Computed values

With HSE06, we obtain for nickel replacing lanthanum in hexagonal lanthanum oxide (charge +1, spin 2, about Cs symmetry, nucleus: La with 7 O at 2.37 to 2.76 Å, 3.93 Å from the atom with the most spin, mean of 2 alike) (remark: hardly checked against measurements for such a metal; a lower, rearranged state exists; the isotropic part lacks core polarization) a smallest-magnitude principal value of the HFC tensor A(¹³⁹La) of 2.65 MHz, a ¹³⁹La A-tensor principal component (intermediate in magnitude) of 2.85 MHz and a ¹³⁹La A-tensor principal component (largest in magnitude) of 5.79 MHz.